Compound; System; Theory; Remark; Ga 1s BE shift (initial state only) vs. mean Ga BE of the defect-free film [eV]; ΔE_B(Ga 1s, initial state) with respect to the same site in the defect-free cell [eV]
amorphous InGaO_x (In/Ga = 1/2); "Ga atom (bonded to 4 O; 3.34 Å from the defect) at an O vacancy holding one H (charge +1; as H on metal; the missing O was bonded to 2 Ga; nearest metals Ga at 1.8 Å, Ga at 2.0 Å, Ga at 2.7 Å, In at 3.3 Å and In at 3.6 Å)"; r²SCAN; "not checked against measurements; a learned potential made the glass; without the cell's charged background, about 0.2 eV higher per unit of positive charge; with the core hole its sign may differ"; 0.24; 0.10
amorphous In-Ga-Zn oxide (In:Ga:Zn = 1:4:1); "Ga atom (bonded to 4 O; 3.99 Å from the defect) at an O vacancy (charge 0; the missing O was bonded to 1 In, 1 Ga and 1 Zn; nearest metals Ga at 1.5 Å, In at 1.6 Å, Zn at 2.2 Å, Ga at 3.3 Å and Ga at 3.6 Å)"; r²SCAN; "not checked against measurements; a learned potential made the glass; with the core hole its sign may differ"; 0.07; 0.03
amorphous GaZnO_x (Ga/Zn = 5/1); "Ga atom (with a share of the trapped electrons; neighbours O at 1.86, 1.90 and 1.95 Å; nearest metal Ga at 2.46 Å; 1.48 Å from the defect) at an O vacancy with one H 2.1 Å away (charge -1; as H on metal; the missing O was bonded to 3 Ga; the metals nearest to the vacant site are Ga at 1.5 Å, Ga at 1.7 Å, Ga at 2.5 Å, Ga at 3.5 Å and Zn at 3.5 Å)"; r²SCAN; "not checked against measurements; a learned potential made the glass; metals trap two of the electrons; without the cell's charged background, about 0.2 eV higher per unit of positive charge; with the core hole its sign may differ"; -0.15; -0.13
amorphous GaZnO_x (Ga/Zn = 2/1); "Ga atom (bonded to 4 O; 3.22 Å from the defect) at interstitial H (charge -1; as H on metal; nearest metals Ga at 1.6 Å, Zn at 1.8 Å, Ga at 3.0 Å, Ga at 3.1 Å and Ga at 3.2 Å)"; r²SCAN; "not checked against measurements; a learned potential made the glass; usually not the lowest form at this charge; includes a lasting rearrangement of the glass; without the cell's charged background, about 0.2 eV higher per unit of positive charge; with the core hole its sign may differ"; 0.11; 0.07
amorphous InGaO_x (In/Ga = 1/5); "Ga atom (bonded to 5 O; 2.81 Å from the defect) at an O vacancy (charge +2; the missing O was bonded to 1 In and 2 Ga; nearest metals Ga at 2.2 Å, Ga at 2.4 Å, Ga at 2.8 Å, Ga at 2.8 Å and In at 2.9 Å)"; r²SCAN; "not checked against measurements; a learned potential made the glass; without the cell's charged background, about 0.2 eV higher per unit of positive charge; with the core hole its sign may differ"; 0.08; 0.15
amorphous In-Ga-Zn oxide (In:Ga:Zn = 1:2:1); "Ga atom (bonded to 4 O; 3.30 Å from the defect) at an O vacancy holding two H (charge 0; as two H on metals; the missing O was bonded to 1 In, 1 Ga and 1 Zn; nearest metals Zn at 1.8 Å, Ga at 2.1 Å, In at 2.6 Å, Ga at 3.1 Å and Ga at 3.2 Å)"; r²SCAN; "not checked against measurements; a learned potential made the glass; with the core hole its sign may differ"; 0.12; -0.25
amorphous Ga2O3; "Ga atom (bonded to 4 O and 1 H; to 4 O without the defect; 1.90 Å from the defect) at an O vacancy with one H 2.3 Å away (charge -1; as H on metal; the missing O was bonded to 3 Ga; the metals nearest to the vacant site are Ga at 1.0 Å, Ga at 1.7 Å, Ga at 3.0 Å, Ga at 3.5 Å and Ga at 3.6 Å)"; r²SCAN; "not checked against measurements; a learned potential made the glass; metals trap two of the electrons; includes a lasting rearrangement of the glass; without the cell's charged background, about 0.2 eV higher per unit of positive charge; with the core hole its sign may differ"; -0.59; -0.50